Calculated properties

2H-tungsten diselenide, substitutional nitrogen on the selenium site (N_{Se}), 2H polytype, at the measured lattice, charge -1, atom: Se with 3 W at 2.54 Å and 1 N at 2.85 Å, 2.9 Å from the defect
functional: r2SCAN ΔSCF
remark: such values missed their lab check, which had only other elements
ΔBE(Se 3d) vs. defect-free bulk: -0.55 eV
initial-state contribution to the Se 3d core-level shift relative to the perfect crystal: -0.49 eV
screening contribution to the Se 3d binding-energy shift with respect to the pristine crystal: -0.06 eV

silicon, substitutional selenium dopant complexed with a substitutional sulfur dopant (Se_{Si}–S_{Si}), charge +2, atom: Se with 3 Si at 2.40 to 2.41 Å, part of the defect
functional: PBEsol ΔSCF on r2SCAN geometries
remark: such values missed their lab check, which had only other elements; one k-point can split like atoms by about 0.3 eV; less sure, as charge may have moved towards the hole
Se 3d core-level shift with respect to Se_Si in the 0 charge state: 0.48 eV